Computed values

Calculations on a (100) slab of orthorhombic Nb2CN (Imm2) (slab thickness = 7.5 Å) with MACE-MPA-0 (machine-learned potential) yield a specific surface energy of 2.14 J m⁻².
Calculations on a (001) slab of monoclinic PtCoSi2 (P2_1) (slab thickness = 9.6 Å) with DFT-PBEsol yield a density of states N(E) averaged over approximately EF ± 0.2 eV of 0.591 states/eV per atom.